First-principles data

According to HSE06, InAlCO [P3m1, No. 156] has a theoretical energy gap of 0.00 eV.